Calculated properties

Boltzmann equation in r2SCAN gives Nb3N2 in R-3c (remark: without scattering by electrons; metallic, and in good metals electrons carry most of the heat; the lattice part leaves out scattering by electrons, so may be too high) an electronic thermal conductivity at 300 K from the Wiedemann–Franz law (r2SCAN) of 16.00 W m-1 K-1, an anisotropy factor κ_lat(max)/κ_lat(min) at T = 300 K from the BTE with the r2SCAN meta-GGA of 1.01, a lattice thermal conductivity along the least conductive direction at 300 K (BTE, r2SCAN) of 57.30 W m-1 K-1 and a lattice thermal conductivity (κxx + κyy + κzz)/3 at 300 K (r2SCAN, BTE) of 57.73 W m-1 K-1.
Boltzmann equation in r2SCAN+rVV10 gives Sc2SiTe in R-3m (remark: without scattering by electrons; metallic, and in good metals electrons carry most of the heat; the lattice part leaves out scattering by electrons, so may be too high) an electronic thermal conductivity at 300 K from the Wiedemann–Franz law (r2SCAN) of 34.00 W m-1 K-1, a r2SCAN+rVV10 anisotropy ratio (max/min) of the lattice thermal conductivity at 300 K of 1.01, a minimum over directions of the lattice thermal conductivity (LTC) at 300 K using r²SCAN with a dispersion correction of 10.29 W m-1 K-1 and a lattice thermal conductivity (κxx + κyy + κzz)/3 at 300 K (r2SCAN, BTE) of 10.34 W m-1 K-1.